Calculated properties

## Zr2Al2O7 (amorphous), reaction Zr-O + H2 → Zr-H + H-O of one molecule with one Zr-O bond, at one 2.21 Å bond picked as typical, with the attacked Zr bonded to 7 O, and the leaving O to 2 Al and 1 Zr at angles of 97° and 139° to the bond, before the molecule comes
r2SCAN+rVV10 results
remark: a learned potential made the glass
QTAIM charge of the attacked Zr center: 2.68 e
Bader charge of the leaving oxygen: -1.58 e